DFT results

[HSE06] MgO in Fm-3m, F on O's site next to Ti on Mg's site, charge 0, spin 3/2, about Cs symmetry, nucleus: Mg with 5 O at 2.03 to 2.13 Å, 2.93 Å from the atom with the most spin, mean of 2 alike (remark: the isotropic part lacks core polarization): principal value of A(²⁵Mg) with the lowest magnitude = -7.37 MHz, ²⁵Mg HFC principal component Aii (middle in magnitude) = -7.41 MHz, ²⁵Mg HFC principal component Aii (largest in magnitude) = -9.18 MHz
[HSE06] HfO2 in Pca21, Mg on Hf's site next to Si on Hf's site, charge -1, spin 1/2, about C1 symmetry, nucleus: Mg with 6 O at 2.03 to 2.40 Å, part of the defect, 2.84 Å from the atom with the most spin (remark: this charge is never the stable one; the electron may be partly the host's own; the isotropic part lacks core polarization): principal value of A(²⁵Mg) with the lowest magnitude = 0.22 MHz, ²⁵Mg HFC principal component Aii (middle in magnitude) = 0.69 MHz, ²⁵Mg HFC principal component Aii (largest in magnitude) = 0.71 MHz
[HSE06] monoclinic ZrO2, Va_O–Mg_Zr center, charge +1, spin 1/2, on the O site with 3 Zr at a mean 2.09 Å, about C1 symmetry, nucleus: Mg with 6 O at 2.06 to 2.19 Å, part of the defect, 2.19 Å from the atom with the most spin (remark: this charge is never the stable one; the isotropic part lacks core polarization): principal value of A(²⁵Mg) with the lowest magnitude = 1.74 MHz, ²⁵Mg HFC principal component Aii (middle in magnitude) = 2.73 MHz, ²⁵Mg HFC principal component Aii (largest in magnitude) = 2.79 MHz
[HSE06] monoclinic Ga2O3, Mg_Ga–C_O center, charge 0, spin 1/2, on the O site with 3 Ga at a mean 1.91 Å and the Ga site with 6 O at a mean 2.00 Å, about C1 symmetry, nucleus: Mg with 5 O at 1.98 to 2.10 Å, part of the defect, 2.74 Å from the atom with the most spin (remark: the isotropic part lacks core polarization): principal value of A(²⁵Mg) with the lowest magnitude = -2.81 MHz, ²⁵Mg HFC principal component Aii (middle in magnitude) = -2.82 MHz, ²⁵Mg HFC principal component Aii (largest in magnitude) = -4.89 MHz